| Formula | Case | Functional | Remark | Lowest elementary-step barrier from H$_2$ to a metal-bound hydrogen atom and a hydroxyl group in the 0 charge state [eV] |
|---|---|---|---|---|
| an interstitial H2 molecule in amorphous InGaZnO4 of low density (4.75 g/cm³) | mean over sites beside voids | r2SCAN | a learned potential made the glass; not checked against measurements | 0.35 |